{"compound": "Y₂Pb₂O₇", "space_group": "#227", "method": "DFT-PBE", "ΔHf [eV/atom]": -1.83}
{"compound": "ordered NbS₁.₅Se₀.₅", "space_group": "#156", "method": "DFT-r2SCAN", "remark": "doubtful: it includes the strain energy of another functional's geometry", "ΔHf [eV/atom]": -1.13}